Calculations on amorphous Si56Ba31Zr13 oxynitride with 14% N with r²SCAN+rVV10 (remark: a learned potential made the glass) yield a material density of 3.952 g/cm^3, an E of 69.1 GPa, an average cation CN of 5.31, an average bond length of 2.240 Å and a ΔE$_f$ of -2.93 eV atom⁻¹.
Calculations on a-Sn$_{0.44}$In$_{0.29}$Ga$_{0.14}$Zn$_{0.13}$O$_{1.655}$ with r²SCAN with HSE06's shift (remark: a learned potential made the glass) yield an index of refraction at 633 nm of 2.074.
With DFT-r2SCAN, we obtain for a-Ta$_{0.5}$Pb$_{0.31}$Hf$_{0.19}$O$_{1.94}$ (remark: a learned potential made the glass) a static relative permittivity of 19.1.
Calculations on a-Si$_{0.87}$Mg$_{0.13}$O$_{1.87}$ with r²SCAN with HSE06's shift (remark: a learned potential made the glass) yield a theoretical Tauc band gap of 7.10 eV and an index of refraction at 633 nm of 1.483.